a photodiode's simulation (drift-diffusion, with HSE06's gap and AMSET on r2SCAN's bands) predicts that Sb2AsS2 [C2/m] has a photodiode cut-off frequency of 4.28 GHz, a bandwidth-efficiency product (BEP) of 4.28 GHz, a saturation current density J_sat of 1218.3 A/cm² and a quantum efficiency η at λ = 670 nm of 100 %.
Boltzmann equation in r2SCAN, with Mg's mass set to 40.1 predicts that ilmenite magnesium metastannate (temperature: 300, grain: 20, mass of: Mg, mass: 40.1) has a mean phonon thermal conductivity κph for 20 nm grains at 300 K from the Boltzmann transport equation with r2SCAN force constants and an altered mass for one atomic species of 3.79 W/m-K.
DFT (r2SCAN) predicts that a (101)-oriented tetragonal Th2Ge surface [I4/mcm] has an E_vac − EF of 2.97 eV.
Boltzmann equation in r2SCAN predicts that orthorhombic Mg3ZnSe4 [Pmn2_1] (temperature: 300) has a direction-averaged lattice contribution to the thermal conductivity at 300 K from Boltzmann transport theory at the r2SCAN level of 12.32 W/m-K, a lattice thermal conductivity along the least conductive direction at 300 K (BTE, r2SCAN) of 12.08 W/m-K, a ratio of maximum to minimum directional lattice thermal conductivity at 300 K from the Boltzmann transport equation with the r2SCAN functional of 1.04, a mean fractional phonon linewidth ⟨Γ/ω⟩ at T = 300 K from r²SCAN of 0.8 % and a proportion of the phonon thermal conductivity due to interband tunnelling at 300 K in r2SCAN of 1.10 %.
the bands' velocities (r2SCAN, with PBEsol's spin-orbit correction) gives monoclinic Sc5SbSe5 [C2/m] a plasma energy ħω_p (r2SCAN) of 3.30 eV.
DFT (r2SCAN) predicts that trigonal NbMoGaC [P-3m1] (elements: Mo and Nb) has an energy cost of the most favourable interchange of one molybdenum atom and one niobium atom of 0.06 eV.
an index that was given by hand gives rhombohedral Fe5Co2 [R-3m] (gap: HSE06) (remark: with an index that was given by hand) a mask-induced best-focus difference between two pitches of 13.1 nm, a film thickness required to reach an optical density of 3 at 193 nm of 71 nm, a dense L/S contrast of the mask of 94.6 %, a thin-film refractive index (n) at λ = 193 nm of 1.04 and a film extinction coefficient at 193 nm of 1.58.
hybrid DFT (HSE06) predicts that rhombohedral Cd2TeSe [R3m] (temperature: 300) has a largest eigenvalue of the κl tensor at 300 K (HSE06 + BTE) of 5.29 W/m-K, an average lattice thermal conductivity without isotope scattering at 300 K from the Boltzmann transport equation using HSE06 of 5.29 W/m-K, a fractional four-phonon scattering rate Γ4/Γ_tot of heat-carrying phonons at 300 K from the HSE06 Boltzmann transport equation (BTE) of 22.5 %, a cutoff MFP giving half of the total lattice thermal conductivity at 300 K by the BTE with the HSE06 hybrid functional of 183.4 nm, a κL along a at 300 K (HSE06, BTE) of 5.29 W/m-K and a lattice thermal conductivity along the b axis at 300 K from the Boltzmann transport equation with HSE06 of 5.29 W/m-K.